Computed values

Compound & Space group & Case & Functional & Remark & Result \\
\hline
HfW3C2N2 & C2/m & - & LDA & - & near-Fermi-level density of states (DOS, window half-width ≈ 0.2 eV) 0.237 states/eV per atom \\
cubic aluminium monotelluride (AlTe) & Fm-3m & - & TASK & - & near-Fermi-level density of states (DOS, window half-width ≈ 0.2 eV) 0.396 states/eV per atom; average Fermi velocity 10.66 10⁵ m/s \\
cubic elemental tin (Sn) & Pm-3n & - & OFR2 & doubtful: the k-mesh, or the interpolation on it, may be too coarse & near-Fermi-level density of states (DOS, window half-width ≈ 0.2 eV) 0.588 states/eV per atom \\
rhombohedral titanium vanadium chromium nitride Ti3VCrN5 & R3m & biaxially strained by +1% in the (0001) plane & MGGAC & - & near-Fermi-level density of states (DOS, window half-width ≈ 0.2 eV) 0.429 states/eV per atom; spin polarization near EF 5.11 %; maximum local spin moment 2.481 Bohr magnetons \\
B19 MoIr & Pmma & - & HSE06 & - & near-Fermi-level density of states (DOS, window half-width ≈ 0.2 eV) 0.529 states/eV per atom; average Fermi velocity 6.662 10⁵ m/s \\
tetragonal cobalt zinc germanide Co6ZnGe & P4/mmm & spin-unpolarized & PBEsol & - & near-Fermi-level density of states (DOS, window half-width ≈ 0.2 eV) 2.242 states/eV per atom; energy difference ΔE relative to the calculation started from ferromagnetic (FM) order 166.2 meV per Co atom \\
tetragonal intermetallic MnCoFe2 & P4/mmm & - & LDA & - & near-Fermi-level density of states (DOS, window half-width ≈ 0.2 eV) 1.334 states/eV per atom; average Fermi velocity 2.222 10⁵ m/s; spin polarization near EF -1.84 %; maximum local spin moment 2.017 Bohr magnetons; MCA energy (positive for easy-axis anisotropy) 0.039 meV/atom; Ku 0.607 MJ/m³ \\
Cu5AgP & P4/mmm & +6.75% shear strain between [110] and [001] & r2SCAN & - & near-Fermi-level density of states (DOS, window half-width ≈ 0.2 eV) 0.315 states/eV per atom; total energy per atom referenced to zero strain 6.477 meV/atom; shear stress component 2.440 GPa \\
orthorhombic intermetallic Au4Ag3 & Immm & - & r2SCAN & - & near-Fermi-level density of states (DOS, window half-width ≈ 0.2 eV) 0.229 states/eV per atom \\
monoclinic strontium tungsten titanium oxide Sr2WTiO6 & C2/m & -1.6% axial strain in the [100] direction & HSE06 & - & near-Fermi-level density of states (DOS, window half-width ≈ 0.2 eV) 0.240 states/eV per atom; total energy per atom referenced to zero strain 2.401 meV/atom; uniaxial stress (+ tensile, − compressive) -3.940 GPa \\
monoclinic nickel telluride Ni3Te4 & C2/m & - & PBEsol & - & near-Fermi-level density of states (DOS, window half-width ≈ 0.2 eV) 0.560 states/eV per atom \\
HfPd8 & I4/mmm & - & SCAN & - & near-Fermi-level density of states (DOS, window half-width ≈ 0.2 eV) 0.909 states/eV per atom \\
titanous chloride (TiCl3) & - & nanosheet, uniaxial ε = +2% along the shortest lattice translation & WC & - & near-Fermi-level density of states (DOS, window half-width ≈ 0.2 eV) 0.864 states/eV per atom; spin polarization near EF 99.75 %; maximum local spin moment 0.764 Bohr magnetons \\
orthorhombic intermetallic Ag2Cu4Pt & Imm2 & - & optPBE-vdW & - & near-Fermi-level density of states (DOS, window half-width ≈ 0.2 eV) 0.327 states/eV per atom \\
Mo5Fe3Ni2 & Cm & at 10 GPa & HSE06 & - & near-Fermi-level density of states (DOS, window half-width ≈ 0.2 eV) 0.470 states/eV per atom; spin polarization near EF -7.10 %; maximum local spin moment 3.242 Bohr magnetons \\
orthorhombic intermetallic TiNb2 & Cmcm & - & r²SCAN+SOC & - & near-Fermi-level density of states (DOS, window half-width ≈ 0.2 eV) 1.398 states/eV per atom \\
Pt7Cu & Fm-3m & +2% uniaxial strain along [111] & LDA & - & near-Fermi-level density of states (DOS, window half-width ≈ 0.2 eV) 1.242 states/eV per atom \\
tetragonal intermetallic V4Re3 & I4/mmm & - & OFR2 & - & near-Fermi-level density of states (DOS, window half-width ≈ 0.2 eV) 0.536 states/eV per atom \\
Au3Cu & Pmmn & +1.6% biaxial strain in the (001) plane & HSE06 & doubtful: the k-mesh, or the interpolation on it, may be too coarse & near-Fermi-level density of states (DOS, window half-width ≈ 0.2 eV) 0.269 states/eV per atom \\
Hf2Ti2IrCu & P4/mmm & -1.2% biaxial strain in the (001) plane & PBEsol & - & near-Fermi-level density of states (DOS, window half-width ≈ 0.2 eV) 0.475 states/eV per atom; total energy per atom referenced to zero strain 3.574 meV/atom; average in-plane stress (σxx + σyy)/2 (tensile > 0) -2.559 GPa \\
tetragonal intermetallic ZrHfCu & P4/nmm & - & LDA (VWN) & - & near-Fermi-level density of states (DOS, window half-width ≈ 0.2 eV) 0.610 states/eV per atom \\
hexagonal yttrium rhodium boride YRh3B2 & P6/mmm & - & LDA & - & near-Fermi-level density of states (DOS, window half-width ≈ 0.2 eV) 0.401 states/eV per atom \\
tetragonal hafnium manganese antimonide HfMn2Sb2 & I4/mmm & - & HSEsol & - & near-Fermi-level density of states (DOS, window half-width ≈ 0.2 eV) 0.479 states/eV per atom; spin polarization near EF -22.40 %; maximum local spin moment 3.988 Bohr magnetons \\
CrTl & Fd-3m & - & LDA & - & near-Fermi-level density of states (DOS, window half-width ≈ 0.2 eV) 0.672 states/eV per atom; average Fermi velocity 5.616 10⁵ m/s; maximum local spin moment 3.535 Bohr magnetons \\
monoclinic platinum niobium sulfide Pt2NbS6 & C2/m & - & HSE06 & - & near-Fermi-level density of states (DOS, window half-width ≈ 0.2 eV) 0.291 states/eV per atom \\
Pt3CuGe6 & R-3m & +2% uniaxial strain along [0001] & mBEEF & - & near-Fermi-level density of states (DOS, window half-width ≈ 0.2 eV) 0.339 states/eV per atom \\
tetragonal lanthanum platinum palladium boride La2Pt2Pd4B & I4/mmm & (001) in-plane biaxial strain of +2%, no out-of-plane cell relaxation & OFR2 & - & near-Fermi-level density of states (DOS, window half-width ≈ 0.2 eV) 0.460 states/eV per atom \\
monoclinic intermetallic Co2PdPt2 & C2/m & - & r2SCAN & - & near-Fermi-level density of states (DOS, window half-width ≈ 0.2 eV) 0.853 states/eV per atom; spin polarization near EF -68.11 %; maximum local spin moment 2.116 Bohr magnetons \\
monoclinic zirconium niobium silicide Zr2Nb2Si3 & C2/m & - & HSE06 & - & near-Fermi-level density of states (DOS, window half-width ≈ 0.2 eV) 0.282 states/eV per atom \\
hexagonal intermetallic UCoGa & P-62m & biaxially strained by +0.8% in the (0001) plane & optB88-vdW+SOC & - & near-Fermi-level density of states (DOS, window half-width ≈ 0.2 eV) 1.496 states/eV per atom; maximum local spin moment 1.058 Bohr magnetons; maximum absolute local orbital moment 1.050 Bohr magnetons \\
Sr6IrO & P-31m & - & LDA+SOC & - & near-Fermi-level density of states (DOS, window half-width ≈ 0.2 eV) 0.655 states/eV per atom \\
PtTa2Te6 & C2/m & - & r²SCAN+D3(BJ) & - & near-Fermi-level density of states (DOS, window half-width ≈ 0.2 eV) 0.441 states/eV per atom \\